DFT results

With transition-state theory on r2SCAN+rVV10, we obtain for methoxo(methyl)bis(methylcyclopentadienyl)hafnium adsorbed on a full inhibitor layer of butanethiol (bound by BuSH + OH* → C4H9S* + H2O; 3.3 per nm²), less one molecule per cell, on amorphous HfO2 with 6.7 OH per nm² (1.19 nm² cell) (remark: not checked against measurements; one patch of a glass that a learned potential made; with estimated vibrations) an activation energy for molecular desorption from the Arrhenius equation at 250 °C of 0.79 eV, a log₁₀ of the Arrhenius prefactor for desorption of the intact molecule, in s⁻¹, at 250 °C of 18.8, a log10 of the molecular desorption rate constant in s⁻¹ at 150 °C of 9.3, a log10 of the molecular desorption rate constant in s⁻¹ at 250 °C of 11.1 and a log10 of the molecular desorption rate constant in s⁻¹ at 350 °C of 12.3.
With r2SCAN+rVV10, we obtain for the reaction Si-F + NH3 → Si-NH2 + HF of one molecule with one Si-F bond in fluorosilicate glass (SiOF) with 7% F (modelled as Si36F8O68) (at one 1.58 Å bond picked for a low transition state, with the attacked Si bonded to F at 1.58, O at 1.60, O at 1.61 and O at 1.62 Å, and the leaving F to Si at 1.58 Å, the 2nd of 2 such) (remark: the glass is a bond-switching model) a change in zero-point energy on forming the prereaction complex from the gas-phase molecule and the empty glass of 0.15 eV and a ZPE correction to the reaction energy (relative to the free gas and the empty glass, by-product removed to the gas phase) of -0.05 eV.
With LDA, we obtain for wurtzite AlN with Gd on 33.3% of the cation sites ((0001) film at -2% biaxial strain, one quasi-random Al32Gd16N48 cell) (remark: not checked against measurements) a static relative permittivity ε_r normal to c at constant strain of 11.33 and a low-frequency dielectric constant for E ∥ c, clamped cell of 13.15.
Calculations on an atomic N adsorbate on a free-standing single layer of WS2 (adsorbate loading of 0.72 per nm²) with RPBE-D3//r2SCAN+rVV10 (remark: not checked against measurements; at best metastable, as a reacted form is lower in r2SCAN+rVV10) yield an adsorption energy (negative if bound) of -0.89 eV and an adsorption energy relative to ½ N2 of 4.17 eV.
Calculations on aqueous-phase Si-N cleavage by HF + AcOH in SiF3-N(SiH3)2 (SiN cluster model) (3 additional explicit water molecules, 1 M preassociated etchant, associative pathway) with PBE0-D3(BJ)/SMD//B3LYP-D4 (remark: this method missed its lab check; in ωB97M-V/SMD it lies below a neighboring minimum, so is no barrier from that side) yield a ΔG_TS4 relative to the sum of the isolated reactants (H transfer, T = 25 °C) of -17.2 kJ/mol.
Calculations on an O atom (bonded to 3 In and 1 Ga at 1.81 to 2.29 Å) in amorphous In-Ga-Zn oxide (In:Ga:Zn = 3:1:1) (defect-free, quenched sample 2) with LAK on r2SCAN geometries (remark: such values missed their lab check; a learned potential made the glass) yield a ¹⁷O C_Q of -3.07 MHz.
Calculations on hexafluorobutadiene adsorbed on bare Cu2O(111) (molecularly adsorbed at 0.81 per nm²) with r2SCAN+rVV10 (remark: the surface is metastable, as it has a lower form; a bond of the surface opens) yield a surface preparation energy (distortion to the adsorption geometry) of 3.74 eV, a ΔE_def of the adsorbate of 3.32 eV, an interaction energy between the distorted adsorbate and distorted surface of -9.49 eV and a dispersion component of the adsorption energy from the nonlocal correlation functional of -0.51 eV.
With optB88-vdW//rev-vdW-DF2, we obtain for the reaction dmpd* + O* → CH3C(CH)CHC(CH2)CH3* + OH* on Ru(0001) (dmpd: 2,4-dimethylpentadienyl) (remark: the same calculation in rev-vdW-DF2 missed its lab check) a reaction barrier referenced to the separately adsorbed reactants of 1.51 eV.
With r2SCAN-D4//ωB97X-D3(BJ), we obtain for the gas-phase dissociative ionization e⁻ + ZnCl2(thf) → ZnCl2 + THF⁺ + 2 e⁻ (thf: tetrahydrofuran) (remark: not checked against measurements) a 0 K thermochemical threshold energy of 9.71 eV.
With HSE06 (relaxed in HSE06) + transition-state theory with r2SCAN prefactors, we obtain for O-site vacancy in a low-density amorphous InGaZnO4 model (4.75 g/cm³) (N = 168 atoms, sample 5) (remark: a learned potential made the glass; not checked against measurements; corrected for the glass's own relaxation) a log₁₀(D / cm² s⁻¹) at 100 °C for E_F = E_CBM, including trapping at q = 0 of -27.1, a log₁₀(D / cm² s⁻¹) at 200 °C for E_F = E_CBM, including trapping at q = 0 of -21.5, a log₁₀(D / cm² s⁻¹) at 300 °C for E_F = E_CBM, including trapping at q = 0 of -17.8 and a log₁₀(D / cm² s⁻¹) at 400 °C for E_F = E_CBM, including trapping at q = 0 of -15.2.
With optB88-vdW//rev-vdW-DF2, we obtain for the dissociation step c-CH(SiH)CHCHCHCH(ad) → c-C5H5(ad) + SiH(ad) on the Si-terminated (011) facet of IrSi (axis convention b < a < c) (remark: not checked against measurements) a surface reaction energy ΔE, each adsorbate in its own cell of 0.35 eV.
With rev-vdW-DF2, we obtain for an adatom of Ni on free-standing monolayer 1T-PtSe2 (remark: such values missed their lab check) an acceptor level (0/-1) above E_v of 1.49 eV, an acceptor level (0/-1) below E_c of -0.18 eV and a vacuum-aligned ε(0/-1) of -4.38 eV.
Calculations on the aqueous Ge(OH)2F-OGe(OH)3 + OH⁻ reaction (Ge–O cleavage, GeO2 cluster model) (3 extra explicit H2O, [etchant] = 1 M, associative pathway) with ωB97M-V/SMD//B3LYP-D4 (remark: this method missed its lab check) yield an activation free energy at 25 °C (largest rise from the reactants or any earlier minimum) of 57.6 kJ/mol and a log10 of the pseudo-first-order Eyring rate constant per bond in s⁻¹ at 25 °C and 1 mol/L etchant of 2.7.
With r2SCAN on r2SCAN+rVV10 geometries, we obtain for a Si atom (in ClSi; bonded to Cl, and to 4 W of the surface) of reacted Si2Cl6 (split into ClSi (on W), Cl2Si (on W) and 3 × Cl (on W)) on adsorbate-free W (110) facet (coverage = 0.88/nm2) (remark: other products may be lower) a Si Bader charge (ground state) of 0.50 e, a final-state partial charge on Si from Bader analysis, including the charge of the core hole of -0.15 e and a number of electrons gained by the adsorbate on core-hole formation from Bader analysis, which overestimates the charge transfer of 1.41.
With LAK on r2SCAN geometries, we obtain for crystalline germanium (Fd-3m) with 2.0×10²⁰ cm⁻³ of nitrogen impurities occupying 0.463% of the lattice sites (non-SOC calculation, ordered array of neutral impurities, host at its undoped r2SCAN lattice constants, conduction band edge defined at L) (remark: not checked against measurements) a calculated host E_g without dopants of 0.754 eV.
With r2SCAN+rVV10//rev-vdW-DF2, we obtain for the reaction MoH* → Mo* + H* on Mo(110) (remark: the same calculation in rev-vdW-DF2 missed its lab check) an activation energy from the adsorbed reactant of 0.17 eV.
Calculations on dissociative electron attachment to gas-phase FeH(CO) yielding Fe(CO)⁻ + H with ωB97M-V//ωB97X-D3(BJ) (remark: not checked against measurements; spin-contaminated) yield a 0 K thermochemical threshold energy of 2.31 eV.
With rev-vdW-DF2, we obtain for F in place of one Mo atom 1.2 Å below the Si-terminated hexagonal MoSi2(10-11) surface (F relaxes off the site) (remark: this method missed its lab check on pure metals; metastable, as the impurity lies lower away from the site) a substitution energy of F for Mo (F referenced to gas-phase HF minus ½ H2, Mo to solid Mo) of 1.46 eV and a solute segregation energy (zero at the corresponding site 4.6 Å deep, negative where this site is more stable) of -2.08 eV.
Calculations on L12 Pt3Zr (space group Pm-3m) (after r2SCAN structural relaxation) with HSE06 yield an average Fermi velocity of 8.68 ×10⁵ m/s.
With rev-vdW-DF2, we obtain for the band of the bend of OH bonded to Zr (3 modes per cell) on hydroxylated monoclinic ZrO2(-111), with 2.3 terminal OH, 2.3 bridging OH and 2.3 H2O per nm² (1.3 nm² cell) (remark: such values missed their lab check in r2SCAN+rVV10) an intensity-weighted average harmonic wavenumber of 678 cm^-1.
Calculations on SiCl2F2/C54-TiSi2(131) (Si/Ti-terminated, axis convention a < b < c) with rev-vdW-DF2 yield a change in zero-point energy upon adsorption of 0.02 eV, a net adsorbate charge (Bader partitioning of the electron density) of -0.06 e, a ΔΦ_ads at an area of 1.11 nm² per adsorbate of -0.36 eV and a top harmonic vibrational frequency of the adsorbed species of 923 cm^-1.
With r2SCAN, we obtain for an O atom (bonded to 2 Ga and 1 Zn; 3.37 Å from the defect) at interstitial H (charge -1; as H on metal; nearest metals Zn at 1.7 Å, Zn at 1.7 Å, Ga at 2.8 Å, Ga at 3.0 Å and Ga at 3.4 Å) in amorphous In-Ga-Zn oxide (In:Ga:Zn = 1:3:2) (remark: not checked against measurements; a learned potential made the glass; usually not the lowest form at this charge; without the cell's charged background, about 0.2 eV higher per unit of positive charge; with the core hole its sign may differ) an initial-state O 1s core-level binding energy shift relative to the O average in the defect-free film of 0.28 eV and an O 1s binding energy shift without final-state effects, relative to the same atom in the absence of the defect of 0.26 eV.
With PBE0-D3(BJ), we obtain for the gas-phase reaction AsH2(nPr) → AsH3 + propene an absolute value of the TS imaginary frequency of 1082 cm^-1, a breaking C-H bond length in the transition state of 1.348 Å, a breaking As-C bond length in the transition state of 2.667 Å and an interatomic distance between arsenic and hydrogen in the transition state, for the bond that forms of 1.795 Å.
With HSE06 ΔSCF on r2SCAN+rVV10 geometries, we obtain for an O atom (in CO2; bonded to C, and to Si of the surface) of reacted CO2 (turned into CH2NO2 (with NH2 from the slab, on Si)) on a-Si3N4 surface at coverages of 4.3 nm⁻² for NH2 and 4.3 nm⁻² for NH (coverage = 0.86/nm2) (remark: not checked against measurements; one small patch, and a learned potential made the glass; the surface is metastable, as it has a lower form; other products may be lower) an O 1s XPS chemical shift referenced to the O atom bonded to C in the free CO2 molecule of -4.37 eV.
Calculations on the removal of one surface atom as H2O(g) on hydroxyl-terminated anatase TiO2(001) (4.7 μ1-OH nm⁻²) after HCl adsorption at 3.1 nm⁻² (surface unit cell of 1.28 nm²) with r2SCAN+rVV10 (remark: not checked against measurements; an upper bound) yield a lowest removal energy found among the sites, with any ligands supplied by the surface of 1.35 eV.
Calculations on a free-standing 0.68 nm thick (111) film of Pt (platinum) (space group Fm-3m) (3 ML, T = 300 K, I ∥ [1-21]) with r2SCAN on rescaled PBEsol geometries (remark: not checked against measurements) yield a G_ball/W (ΔE_F = -0.2 eV) of 17.1 G₀/nm, a G_ball/W (ΔE_F = -0.1 eV) of 17.2 G₀/nm, a G_ball/W (ΔE_F = +0.1 eV) of 13.9 G₀/nm and a G_ball/W (ΔE_F = +0.2 eV) of 13.9 G₀/nm.
Calculations on an O vacancy near the interface of Hf0.5Zr0.5O2/SiO2 on Si(001) (3.7 Å into the amorphous Hf0.5Zr0.5O2 from interface 3, the second interface of SiO2 with Hf0.5Zr0.5O2, at a site bonded to 2 Hf + 1 Zr) with HSE06 (remark: one site in one model; a lower structure may be missing; this method missed its lab check) yield an ε(+2/0) − E_VBM, Si of 0.62 eV, an E_c − E(+2/0), Si of 0.51 eV, a Fermi level above the amorphous Hf0.5Zr0.5O2 VBM at which charge states +2 and 0 have equal formation energy of 3.85 eV, a trap depth below the conduction band of amorphous Hf0.5Zr0.5O2, +2/0 transition of 1.46 eV, a Fermi level above the amorphous SiO2 VBM at which charge states +2 and 0 have equal formation energy of 4.48 eV and a trap depth below the conduction band of amorphous SiO2, +2/0 transition of 2.99 eV.
With PBEsol, we obtain for Li_Ag in Ag (silver) (remark: this method missed its lab check) a defect relaxation volume of -2.1 Å^3, a formation energy sensitivity to equibiaxial tensile strain in the (111) plane, ∂E_form/∂ε of 18 meV/% and a strain coefficient of the formation energy for uniaxial stress along [100], tension positive of 2 meV/%.
With r2SCAN, we obtain for a Zn atom (bonded to 4 O; 3.75 Å from the defect) at an O vacancy holding one H (charge +1; as H on metal; the missing O was bonded to 2 In and 1 Zn; nearest metals In at 2.1 Å, In at 2.1 Å, Zn at 2.2 Å, In at 3.2 Å and Zn at 3.2 Å) in non-crystalline In–Ga–Zn oxide with [In]:[Ga]:[Zn] = 5:1:3 (remark: such values missed their lab check; a learned potential made the glass; the sign means little, as η is near 1) a ⁶⁷Zn quadrupolar coupling constant C_Q of 15.4 MHz and an EFG asymmetry parameter η of 0.91.
With LC-ωPBE-D3(BJ)/SMD//B3LYP-D4 with no outer waters, we obtain for the solution-phase equilibrium NO3⁻ + [Sr(H2O)9]²⁺ ⇌ [Sr(NO3)(H2O)8]⁺ + H2O (solvent: water) (ligand, in any protonation state: nitrate) (remark: the same calculation in ωB97M-V/SMD missed its lab check; the method's mean absolute error on like measurements is 8.8 log units) a binding constant expressed as log10 K at 25 °C of -0.7.
Calculations on extra H atom at an interstitial site near the amorphous Al2O3/amorphous In3GaZn2O8 interface (0.2 Å from interface 2 in a-Al2O3, bonded to 1 O for q = +1 and to 1 Ga for q = -1) with HSE06 (remark: one site in one model; shallow levels aren't counted; its depth differs with its charge) yield a thermodynamically stable charge state for all Fermi levels in the gap of amorphous In3GaZn2O8 of 1 e.
Calculations on the (Mg_Zn–Vac_Zn) defect complex in ZnO (zinc oxide) (charge +1, spin 3/2, about Cs symmetry, nucleus: Zn with 4 O at 1.94 to 2.01 Å, 2.01 Å from the atom with the most spin, mean of 2 alike) with HSE06 (remark: the isotropic part lacks core polarization) yield a ⁶⁷Zn isotropic hyperfine interaction A_iso of -6.39 MHz and a ⁶⁷Zn anisotropic hyperfine constant b (A∥ = a + 2b) of 0.77 MHz.